r²SCAN gives PtAu6Zn10 [P-31m] a nearest-neighbour Pt–Zn distance of 2.57 Å, a nearest-neighbour Au–Zn distance of 2.62 Å and a Zn–Zn nearest-neighbor distance of 2.65 Å.
r²SCAN gives Ba4Sr4Mg [I4/m] a nearest-neighbour Ba–Mg distance of 3.83 Å and a Sr–Sr nearest-neighbor distance of 4.16 Å.
r²SCAN gives orthorhombic YAgOS [Pcca, orthorhombic] a nearest-neighbour Y–O distance of 2.23 Å and a nearest-neighbour Ag–S distance of 2.48 Å.
r²SCAN gives monoclinic K5CmMo4O16 [P2/m, monoclinic] a nearest-neighbour Mo–O distance of 1.73 Å, a Cm–O nearest-neighbor distance of 2.35 Å and a nearest-neighbour K–O distance of 2.58 Å.